Relaxed structures from a DFT study of these cases:
- an O vacancy with added 2 H near the interface of amorphous SiO2 on amorphous InGaZnO4
- an O vacancy near the interface of amorphous SiO2 on amorphous InGaZnO4

They can include metastable forms and reference structures, such as a clean host or a free molecule. Learned potentials proposed many of the starting structures, and made any amorphous part.

A periodic cell (Ga20H2In20O149Si35Zn20, charge +2), relaxed in HSE06:
246
Lattice="11 0 0 0 11 0 0 0 26.3236" pbc="T T T"
O 7.022 4.544 0.041
O 7.647 9.983 0.122
O 6.561 1.922 0.384
Zn 0.528 5.888 0.438
O 4.712 3.957 0.456
O 1.656 7.563 0.529
Ga 6.294 0.194 0.625
O 2.321 2.506 0.654
O 2.219 10.457 0.79
In 5.558 5.878 0.907
O 9.631 6.116 0.947
O 6.804 7.513 1.082
O 10.109 9.329 1.067
Zn 9.745 1.779 1.378
In 8.814 7.797 1.723
Zn 3.209 3.972 1.838
Ga 1.116 8.95 1.818
O 1.278 4.863 2.056
In 2.202 1.096 2.187
Ga 10.974 3.501 2.417
O 6.09 10.829 2.4
O 4.461 5.538 2.664
Zn 4.699 9.519 2.803
O 2.813 8.602 2.892
O 0.054 7.7 2.992
O 9.052 1.068 3.13
O 0.907 10.457 3.071
O 6.42 3.069 3.224
H 9.141 4.922 3.152
O 3.508 2.675 3.322
O 3.649 0.08 3.452
Zn 1.121 6.185 3.472
O 8.317 8.773 3.484
Zn 7.755 10.645 3.496
O 0.968 2.292 3.563
O 9.643 4.284 3.676
Zn 3.789 7.078 3.735
Ga 5.633 4.602 3.822
In 5.299 1.429 3.861
Zn 8.254 2.756 3.989
O 7.035 5.768 4.056
Ga 2.337 10.003 4.23
O 5.18 8.35 4.363
In 10.725 0.75 4.465
Zn 6.979 7.686 4.54
In 10.006 8.276 4.736
Ga 2.534 2.323 4.943
O 2.418 6.27 4.86
O 6.787 0.455 4.975
O 1.789 0.618 5.401
O 4.748 4.688 5.463
O 9.652 2.041 5.694
O 10.57 10.011 5.678
O 4.34 1.934 5.781
O 7.159 3.284 5.832
O 8.505 7.28 5.795
O 2.667 9.09 5.783
In 7.829 5.309 5.947
O 0.144 7.145 6.112
O 1.98 3.542 6.237
Ga 3.072 5.051 6.193
Zn 4.764 8.833 6.232
Ga 1.838 7.618 6.542
In 7.818 1.319 6.574
Ga 5.474 3.488 6.759
Zn 10.315 3.185 7.079
O 6.172 7.805 7.142
Ga 4.429 0.871 7.311
O 9.371 4.988 7.327
In 1.676 10.615 7.268
O 2.911 6.415 7.418
Zn 9.898 9.9 7.526
O 8.053 10.505 7.522
Ga 10.054 6.745 7.564
O 4.486 10.106 7.635
O 5.99 1.742 7.804
O 6.569 4.942 7.754
O 4.006 3.892 7.933
Ga 7.444 8.832 7.959
O 2.774 1.199 8.089
O 1.538 8.724 8.193
O 8.733 2.427 8.286
Ga 2.349 2.99 8.287
O 9.189 8.192 8.324
O 0.053 0.081 8.537
O 0.537 3.349 8.62
Zn 5.698 6.603 8.598
Ga 7.842 3.991 8.757
O 0.328 6.243 8.852
In 2.246 6.969 9.426
Zn 9.651 1.156 9.532
Ga 6.369 1.415 9.626
Ga 10.761 4.703 9.631
O 4.26 7.601 9.574
O 6.786 9.057 9.691
Zn 4.686 4.036 9.835
In 4.667 9.565 9.805
O 6.533 3.255 9.974
O 8.922 4.813 10.024
Zn 0.821 9.621 10.029
O 4.881 0.564 10.165
O 2.982 2.941 10.18
O 7.82 0.739 10.507
O 6.268 6.112 10.523
O 3.453 5.504 10.595
O 2.684 10.071 10.803
O 10.222 10.421 10.93
In 8.306 9.55 10.971
In 3.024 1.077 11.062
O 1.287 7.943 11.108
O 0.491 4.902 11.313
Ga 7.915 5.804 11.292
O 9.778 2.297 11.411
Ga 4.723 6.674 11.391
Zn 2.318 4.202 11.501
O 8.935 7.273 11.706
In 7.77 2.556 11.885
O 1.259 1.593 12.121
O 4.7 8.449 12.083
Ga 10.634 0.787 12.18
O 5.771 2.347 12.325
In 0.115 6.834 12.398
Zn 10.598 3.739 12.585
O 7.59 4.539 12.595
In 2.645 8.884 12.744
O 7.544 9.474 12.877
O 3.585 1.093 13.111
O 4.558 5.656 13.091
O 2.181 6.814 13.377
Si 5.109 1.468 13.539
O 2.433 4.141 13.45
O 10.208 5.398 13.633
Zn 8.481 7.872 13.593
Ga 5.708 9.137 13.556
O 9.864 10.9 13.605
O 5.899 0.066 13.735
O 10.384 8.267 13.804
O 1.308 10.058 13.789
In 5.961 4.187 13.915
Si 3.104 5.584 13.906
O 8.232 2.018 14.024
Zn 7.847 0.09 14.066
In 1.976 2.099 14.095
O 10.833 2.573 14.101
Si 10.823 9.741 14.293
O 6.631 7.7 14.411
O 4.042 9.164 14.531
O 5.089 2.522 14.736
Si 9.474 2.482 14.992
Si 9.756 5.393 15.189
O 8.638 6.57 15.407
O 6.345 5.252 15.549
O 3.413 5.6 15.483
O 9.116 3.956 15.553
Si 6.994 6.677 15.64
O 10.39 9.901 15.857
O 2.046 1.992 16.057
O 0.048 5.663 16.098
Si 4.035 9.645 16.095
O 9.759 1.474 16.213
O 5.37 10.538 16.283
O 7.889 10.769 16.379
O 2.736 10.49 16.509
Si 9.504 10.957 16.701
Si 3.593 5.085 17.017
O 6.656 7.37 17.048
O 4.366 3.69 17.053
O 4.216 8.413 17.103
Si 6.5 0.156 17.222
Si 2.441 0.948 17.189
O 6.279 1.747 17.374
O 2.093 4.941 17.622
Si 0.587 5.516 17.605
Si 4.935 2.489 17.94
Si 5.266 7.465 17.88
O 3.764 1.377 18.035
O 4.472 6.069 17.958
O 0.582 7.005 18.24
O 1.235 0.814 18.251
O 9.824 10.773 18.254
O 10.588 4.565 18.452
O 6.533 10.49 18.685
Si 10.877 0.7 19.086
O 10.092 2.097 19.269
O 5.75 8.06 19.314
O 5.338 3.068 19.399
O 2.619 8.127 19.547
Si 10.352 3.609 19.726
Si 1.181 7.397 19.673
Si 5.891 9.595 19.862
O 4.365 9.98 20.255
O 0.194 8.418 20.441
O 0.206 0.054 20.517
O 3.12 3.976 20.483
O 1.393 6.055 20.536
O 0.651 3.563 20.669
Si 4.707 3.832 20.655
O 9.124 4.155 20.653
O 5.246 5.353 20.819
Si 3.351 8.853 20.799
Si 1.781 4.603 21.09
O 6.73 9.806 21.212
Si 0.628 9.722 21.306
O 2.208 9.62 21.644
O 4.072 7.691 21.688
O 5.015 2.998 22.002
Si 5.011 6.419 22.004
Si 8.847 3.946 22.224
O 6.488 6.924 22.367
O 7.606 2.965 22.458
O 1.894 4.774 22.697
O 8.907 7.965 22.722
O 10.878 9.722 22.718
Si 6.789 10.369 22.739
O 6.126 0.835 22.932
O 10.19 3.396 22.945
Si 6.165 2.438 22.971
O 8.534 5.349 23.029
O 8.386 10.561 23.017
Si 7.856 6.837 23.16
O 4.359 5.613 23.28
Si 9.442 9.385 23.305
O 6.144 9.342 23.779
Si 2.954 5.057 23.866
O 5.892 3.023 24.459
Si 10.627 3.399 24.492
O 3.053 3.656 24.691
O 0.82 2.371 24.777
O 2.398 6.268 24.827
O 7.6 6.91 24.772
O 9.628 9.258 24.903
O 3.023 0.887 25.045
O 2.867 9.064 25.023
O 10.801 4.895 25.128
O 9.222 3.008 25.28
H 9.06 2.042 25.416
Si 2.338 2.35 25.353
In 8.742 5.305 25.605
In 6.237 8.471 25.578
Si 2.842 7.574 25.698
Si 3.222 10.454 25.816
Si 6.011 3.274 26.051
O 9.608 0.688 26.196
O 4.399 7.311 26.156
Si 9.302 10.136 26.211
O 4.806 10.286 26.273

A periodic cell (Ga20In20O150Si35Zn20), relaxed in r2SCAN:
245
Lattice="11 0 0 0 11 0 0 0 26.3236" pbc="T T T"
O 6.978 4.579 0.076
O 7.73 10.029 0.167
Zn 9.212 2.068 0.362
O 6.834 1.951 0.533
Zn 0.596 5.885 0.451
O 1.644 7.609 0.531
O 2.195 2.581 0.638
O 4.721 3.811 0.577
Ga 6.361 0.188 0.691
O 2.375 10.52 0.81
In 5.518 5.857 0.985
O 9.717 6.131 0.958
O 6.846 7.46 1.119
O 10.089 9.118 1.161
O 9.304 3.302 1.802
Zn 3.103 3.982 1.889
Ga 0.95 8.816 1.924
In 8.803 7.61 1.982
In 2.03 1.098 2.124
O 1.252 4.906 2.09
O 5.957 10.799 2.419
Ga 10.818 3.79 2.692
Zn 7.922 2.428 2.798
O 4.504 5.511 2.775
Zn 4.56 9.467 2.829
O 2.665 8.56 2.938
O 0.766 10.427 3.031
O 6.194 3.058 3.206
O 10.91 7.694 3.16
O 8.717 0.752 3.252
O 0.646 2.244 3.283
O 3.28 2.619 3.302
O 3.525 0.035 3.468
Zn 3.644 7.017 3.737
O 8.112 8.559 3.708
Zn 7.443 10.38 3.716
Zn 0.766 6.067 3.826
In 5.096 1.404 3.895
Ga 5.726 4.655 4.007
O 10.267 4.857 4.105
Ga 2.17 10.023 4.205
In 10.493 0.817 4.337
O 7.244 5.67 4.277
O 5.099 8.261 4.33
In 9.872 8.413 4.874
Ga 2.423 2.359 4.961
O 2.299 6.336 4.959
O 6.414 0.297 5.107
Zn 6.844 7.417 5.054
O 1.599 0.713 5.315
In 8.705 4.498 5.401
O 4.641 4.765 5.509
O 9.554 2.297 5.627
O 10.483 10.171 5.735
O 4.168 1.983 5.767
O 2.49 9.167 5.803
O 6.99 3.345 5.887
O 1.759 3.598 6.115
Zn 4.624 8.954 6.091
O 10.996 7.216 6.203
Ga 2.932 5.026 6.264
O 8.458 7.777 6.341
In 7.664 1.405 6.406
Ga 1.735 7.617 6.497
Ga 5.415 3.671 6.853
O 5.978 7.816 6.952
In 1.514 10.694 7.192
Ga 4.353 0.905 7.251
Zn 10.508 2.53 7.283
O 9.061 5.171 7.387
O 2.761 6.452 7.459
O 7.897 10.616 7.461
Ga 9.809 6.929 7.644
O 4.417 10.137 7.571
Zn 9.771 10.133 7.581
Ga 7.428 8.828 7.653
O 5.856 1.826 7.794
O 3.781 3.955 7.883
O 10.837 0.672 8.12
O 2.707 1.176 8.118
O 6.218 4.893 8.112
O 8.627 2.46 8.219
O 1.428 8.88 8.267
Ga 2.345 2.946 8.479
Ga 7.862 4.123 8.601
Zn 5.713 6.754 8.587
O 0.56 3.387 8.694
O 9.242 8.509 8.653
O 0.168 6.356 8.893
In 2.205 6.911 9.425
O 6.706 8.87 9.423
Zn 9.537 1.218 9.534
Ga 6.431 1.385 9.524
Ga 10.721 4.756 9.608
O 4.212 7.59 9.583
Zn 4.849 4.159 9.716
In 4.67 9.559 9.676
O 6.616 3.184 10.02
O 8.907 4.734 10.056
Zn 0.951 9.502 10.09
O 4.992 0.506 10.203
O 3.144 2.905 10.236
O 7.85 0.622 10.43
O 3.474 5.474 10.589
O 6.296 6.135 10.584
In 8.414 9.312 10.585
O 10.369 10.442 10.699
O 2.75 10.049 10.858
In 3.181 1.044 11.133
O 1.384 7.878 11.164
O 0.551 4.861 11.284
Ga 7.934 5.764 11.306
O 9.805 2.256 11.372
Ga 4.726 6.65 11.395
Zn 2.39 4.151 11.507
O 9.04 7.205 11.628
In 7.766 2.597 11.779
Ga 10.739 0.736 12.015
O 1.345 1.586 12.096
O 4.74 8.4 12.099
O 5.796 2.344 12.421
In 0.183 6.748 12.406
Zn 10.649 3.676 12.539
O 7.579 9.423 12.541
O 7.644 4.532 12.643
In 2.726 8.841 12.774
O 4.584 5.615 13.11
O 3.656 1.016 13.22
O 2.208 6.771 13.443
Zn 8.541 7.931 13.432
O 9.96 10.848 13.445
O 2.466 4.088 13.465
Ga 5.79 9.121 13.487
Zn 7.971 0.065 13.571
Si 5.188 1.417 13.632
O 10.248 5.329 13.621
O 6.019 0.011 13.722
O 10.428 8.233 13.755
O 1.382 10.028 13.81
O 8.282 1.957 13.935
In 5.999 4.134 13.937
Si 3.14 5.53 13.932
In 1.993 2.041 14.115
O 10.877 2.545 14.089
Si 10.873 9.712 14.234
O 6.813 7.79 14.39
O 4.136 9.138 14.537
O 5.188 2.45 14.853
Si 9.492 2.423 14.94
Si 9.791 5.324 15.178
O 8.72 6.524 15.45
O 9.105 3.894 15.51
O 6.348 5.329 15.503
O 3.452 5.53 15.512
Si 7.088 6.712 15.616
O 10.391 9.881 15.777
O 2.09 2.009 16.095
O 0.11 5.542 16.079
Si 4.104 9.654 16.088
O 9.778 1.428 16.174
O 5.404 10.587 16.291
O 2.784 10.491 16.478
O 7.927 10.694 16.483
Si 9.527 10.911 16.678
O 6.71 7.401 17.025
O 4.458 3.684 17.133
Si 3.652 5.059 17.055
O 4.274 8.437 17.124
Si 2.511 0.936 17.2
Si 6.554 0.143 17.254
O 6.371 1.743 17.433
Si 0.628 5.457 17.6
O 2.151 4.911 17.668
Si 5.328 7.472 17.877
O 3.842 1.345 18.044
Si 5.016 2.459 17.998
O 4.525 6.08 17.965
O 0.593 6.966 18.206
O 9.946 10.705 18.211
O 1.338 0.777 18.297
O 10.621 4.514 18.448
O 6.523 10.485 18.727
Si 10.949 0.642 19.081
O 10.157 2.037 19.244
O 5.806 8.035 19.33
O 5.388 2.988 19.488
O 2.621 8.131 19.509
Si 1.196 7.368 19.642
Si 10.383 3.551 19.723
Si 5.922 9.568 19.902
O 4.39 9.938 20.291
O 0.201 8.361 20.445
O 3.164 3.923 20.523
O 1.446 6.017 20.478
O 0.223 10.995 20.526
O 9.112 4.052 20.609
O 0.688 3.539 20.663
Si 4.75 3.776 20.731
Si 3.356 8.809 20.793
O 5.302 5.298 20.851
Si 1.817 4.582 21.095
O 6.774 9.775 21.246
Si 0.631 9.662 21.329
O 4.053 7.617 21.652
O 2.215 9.562 21.652
Si 5.043 6.393 22.015
O 5.037 2.976 22.106
Si 8.85 3.931 22.203
O 6.495 6.97 22.347
O 7.626 2.932 22.509
O 1.932 4.825 22.689
O 8.92 7.959 22.733
O 10.904 9.673 22.751
Si 6.839 10.324 22.786
O 10.242 3.479 22.886
O 8.51 5.362 22.899
O 6.152 0.782 22.955
Si 6.202 2.385 23.053
O 8.431 10.54 23.081
Si 7.86 6.826 23.154
O 4.414 5.598 23.303
Si 9.473 9.345 23.377
O 6.205 9.274 23.809
Si 2.97 5.122 23.887
Si 10.639 3.53 24.454
O 5.926 2.869 24.584
O 0.803 2.44 24.716
O 3.057 3.74 24.735
O 2.463 6.387 24.791
O 7.61 6.852 24.766
O 3.042 0.98 25.029
O 2.939 9.136 25.04
O 9.649 9.152 24.965
O 10.963 5.009 25.082
O 9.191 3.24 25.178
Si 2.301 2.42 25.35
In 6.328 8.457 25.645
In 8.784 5.297 25.688
Si 2.862 7.657 25.736
Si 3.304 10.551 25.809
Si 6.057 3.245 26.154
O 4.924 10.403 26.152
O 10.01 0.483 26.3
O 4.404 7.358 26.258
Si 9.409 10.03 26.312
